Computed values

formula & case & theory & remark & log10 of the uptake rate on Mo(110) over that on dried SiO2 (250 °C) \\
\hline
bare Mo(110) versus dried amorphous SiO2, with strained, exposed Si and 1.4 free OH per nm² & initial uptake of MoO2Cl2 after the inhibitor (dimethylamino)trimethylsilane (100 Pa; a full layer wherever it stays), at 10 Pa precursor & transition-state theory on rev-vdW-DF2//r2SCAN+rVV10 (no better than guessing on published processes) & this method missed its lab check on sticking probabilities; first steps on ideal surfaces, not a film's selectivity; one patch of a glass that a learned potential made; the slab has a lower form; this approach missed its lab check on selectivity; uptake on Mo(110) may be too high & 6.5 \\